DFT results

r2SCAN+rVV10 run on MgCa₃Te₄(110) slab in P4/mmm, terminated by MgCa3Te4 over MgCa3Te4, from the bulk band edges finished: E_vac − E_VBM = 4.70 eV
DFT-r2SCAN run on AlSr₃O₄F(112) slab in I4/mcm, terminated by a half-occupied layer of Sr₄O₂ over 2 O, from the bulk band edges finished: E_vac − E_VBM = 2.96 eV
DFT-r2SCAN run on SnCa₃S₄(110) slab in P4/mmm, terminated by SnCa3S4 over SnCa3S4, from the bulk band edges finished: E_vac − E_VBM = 3.21 eV
DFT-HSE06 run on Mn₂Y₃Sb₃O₁₄(10-14) slab in R-3m, terminated by a half-occupied layer of O over 3 O, from the bulk band edges finished: E_vac − E_VBM = 6.46 eV
DFT-HSE06 run on Ruddlesden–Popper TiPrNaO₄(101) slab, terminated by O (out of TiO) over Ti (out of TiO) and 2 O, from the bulk band edges (remark: 4f levels left out) finished: E_vac − E_VBM = 6.15 eV
DFT-HSE06 run on MgHgZn2Se4 in I-42m, (110) surface, ending in MgHgSe2 over Zn2Se2, from the bulk band edges finished: E_vac − E_VBM = 6.23 eV
DFT-HSE06 run on Co₂CaF₆(11-20) slab in P-31m, terminated by 2 F over F, from the bulk band edges finished: E_vac − E_VBM = 7.59 eV
DFT-HSE06 run on V₄Sc₂O₉(001) slab in P2/c, terminated by V over 3 O and Sc, from the bulk band edges finished: E_vac − E_VBM = 4.91 eV
r2SCAN+rVV10 run on Ba3Sb4O in P21/c, (010) surface, ending in BaSb over 2 Sb, from the bulk band edges finished: E_vac − E_VBM = 3.35 eV
DFT-r2SCAN run on monoclinic Sc₂O₃(100) slab, terminated by a half-occupied layer of O over ScO, from the bulk band edges finished: E_vac − E_VBM = 7.08 eV
DFT-HSE06 run on VO(AsO4) in Pnma, (100) surface, ending in O over O2As, from the bulk band edges finished: E_vac − E_VBM = 10.07 eV
r2SCAN+U run on MoO₅S(01-1) slab in P-1, terminated by S over O, from the bulk band edges finished: E_vac − E_VBM = 5.99 eV
DFT-HSE06 run on AgYTeS(0001) slab in R-3m, terminated by S over Y, from the bulk band edges finished: E_vac − E_VBM = 5.91 eV
DFT-r2SCAN run on scheelite-type VScO₄(101) slab, terminated by ScO over O, from the bulk band edges finished: E_vac − E_VBM = 6.78 eV
DFT-HSE06 run on CuBa₂F₆(001) slab in Cmce, terminated by a half-occupied layer of F over F, from the bulk band edges finished: E_vac − E_VBM = 7.91 eV
r2SCAN+rVV10 run on PdSeO₃(100) slab in P2₁/m, terminated by Se over 3 O, from the bulk band edges finished: E_vac − E_VBM = 4.78 eV
DFT-HSE06 run on Cr₃In₂F₈(121) slab in P-1, terminated by 4 F over InCr, from the bulk band edges finished: E_vac − E_VBM = 5.25 eV
DFT-HSE06 run on C₂₂H₂₄CuN₄O₄(111) slab in P-1, terminated by a half-occupied layer of H over a half-occupied layer of H and H, from the bulk band edges finished: E_vac − E_VBM = 6.51 eV
DFT-HSE06 run on BaMn₃P₃O₁₂(010) slab in Imma, terminated by a half-occupied layer of O over a half-occupied layer of BaPO₂, a half-occupied layer of O and MnO₂, from the bulk band edges finished: E_vac − E_VBM = 6.76 eV
r2SCAN+rVV10 run on Mg₂Ba₂P₃(001) slab in C2/m, terminated by P over Mg and Ba, from the bulk band edges finished: E_vac − E_VBM = 4.53 eV
DFT-HSE06 run on K2PtTe2 in Immm, (001) surface, ending in K over PtTe2, from the bulk band edges finished: E_vac − E_VBM = 2.72 eV
r2SCAN+rVV10 run on RuY₆I₁₀(001) slab in P-1, terminated by I over I and I, from the bulk band edges finished: E_vac − E_VBM = 4.13 eV
DFT-HSE06 run on SrLaGaS4 in P21/m, (001) surface, ending in Sr over S, from the bulk band edges finished: E_vac − E_VBM = 4.10 eV
DFT-r2SCAN run on RbCdZrF7 in Cmcm, (110) surface, ending in half a plane of Rb over F, from the bulk band edges finished: E_vac − E_VBM = 8.46 eV
DFT-HSE06 run on NiRhBO5 in Cc, (110) surface, ending in Ni over O, from the bulk band edges finished: E_vac − E_VBM = 7.69 eV
DFT-r2SCAN run on PbTiO3 in P2/c, (110) surface, ending in O over PbTi, from the bulk band edges finished: E_vac − E_VBM = 6.37 eV; vs observed: PbTiO3 (P4mm): ionisation energy 6.9 eV (valence band maximum relative to vacuum)
DFT-r2SCAN run on Ge₇Si₂₅(-212) slab in P1, terminated by Ge₂Si₁₄ over Ge₅Si₁₁, from the bulk band edges finished: E_vac − E_VBM = 5.03 eV
r2SCAN+rVV10 run on In₂Se₃(10-10) slab in P-3m1, terminated by Se (out of InSe) over In (out of InSe) and Se, from the bulk band edges finished: E_vac − E_VBM = 6.16 eV
DFT-HSE06 run on CuTiP₂O₈(011) slab in P2₁/m, terminated by a half-occupied layer of O over Cu, a half-occupied layer of O and P, from the bulk band edges finished: E_vac − E_VBM = 9.95 eV
DFT-HSE06 run on ZnMgSe₂(100) slab in Pmc2₁, terminated by ZnSe over MgSe, from the bulk band edges finished: E_vac − E_VBM = 6.82 eV
DFT-r2SCAN run on Be₃ZnO₄(102) slab in I-42m, terminated by O over ZnBe₃O₂, from the bulk band edges finished: E_vac − E_VBM = 6.82 eV
DFT-HSE06 run on NiMgO₃(0001) slab in R-3, terminated by Mg over 3 O, from the bulk band edges finished: E_vac − E_VBM = 9.33 eV